- gaseous W(C6H6)(CO)2⁻, doublet, anion of: (benzene)dicarbonyltungsten: ωB97X-D3(BJ) zero point energy (ZPE) 3.174 eV
- gaseous AlMe2(NiPr2)⁺, doublet, cation of: (diisopropylamido)dimethylaluminium: ωB97X-D3(BJ) zero point energy (ZPE) 7.274 eV
- gaseous Sc(SH), name: (sulfanyl)scandium: ωB97X-D3(BJ) (remark: a ground state's spin is unsure) zero point energy (ZPE) 0.219 eV
- gaseous MgO⁺, doublet, cation of: magnesium monoxide: ωB97X-D3(BJ) zero point energy (ZPE) 0.046 eV, harm. freq. 741 cm^-1
- gaseous CoH(CO)⁻, doublet, anion of: carbonylhydridocobalt: ωB97X-D3(BJ) zero point energy (ZPE) 0.352 eV, minimum harmonic frequency ω$_{min}$ 257 cm^-1, maximum harmonic wavenumber ν̃_max 1923 cm^-1
- gaseous Mg(CF3)2, name: bis(trifluoromethyl)magnesium: ωB97X-D3(BJ) zero point energy (ZPE) 0.698 eV
- gaseous B(vinyl)Cl2⁻, doublet, anion of: dichloro(vinyl)borane: ωB97X-D3(BJ) zero point energy (ZPE) 1.266 eV, minimum harmonic frequency ω$_{min}$ 166 cm^-1, maximum harmonic wavenumber ν̃_max 3213 cm^-1
- gaseous RuCpEt(CO)⁺, doublet, cation of: carbonyl(cyclopentadienyl)(ethyl)ruthenium: ωB97X-D3(BJ) zero point energy (ZPE) 4.361 eV
- gaseous RuH(CO)2⁺, singlet, cation of: dicarbonylhydridoruthenium: ωB97X-D3(BJ) zero point energy (ZPE) 0.704 eV, minimum harmonic frequency ω$_{min}$ 113 cm^-1, maximum harmonic wavenumber ν̃_max 2310 cm^-1
- gaseous SnF4(AsH3)⁻, doublet, in loosely held pieces, anion of: (arsine)tetrafluorotin: ωB97X-D3(BJ) zero point energy (ZPE) 0.820 eV
- gaseous CH3OO⁻, singlet, anion of: methylperoxyl radical: ωB97X-D3(BJ) zero point energy (ZPE) 1.136 eV, minimum harmonic frequency ω$_{min}$ 274 cm^-1, maximum harmonic wavenumber ν̃_max 2985 cm^-1
- gaseous WF2(NH2)⁺, triplet, cation of: amidodifluorotungsten: ωB97X-D3(BJ) (remark: a ground state's spin is unsure) zero point energy (ZPE) 0.815 eV, minimum harmonic frequency ω$_{min}$ 55 cm^-1, maximum harmonic wavenumber ν̃_max 3576 cm^-1
- gaseous SeH(NMe2)⁻, doublet, in loosely held pieces, anion of: (dimethylamido)hydridoselenium: ωB97X-D3(BJ) zero point energy (ZPE) 2.306 eV
- gaseous MnF⁻, sextet, anion of: manganese monofluoride: ωB97X-D3(BJ) zero point energy (ZPE) 0.030 eV, harm. freq. 484 cm^-1
- gaseous Ta(NtBu)(OH), name: (tert-butylimido)(hydroxo)tantalum: ωB97X-D3(BJ) zero point energy (ZPE) 3.812 eV
- gaseous AlMePh⁻, singlet, anion of: methyl(phenyl)aluminium: ωB97X-D3(BJ) zero point energy (ZPE) 3.393 eV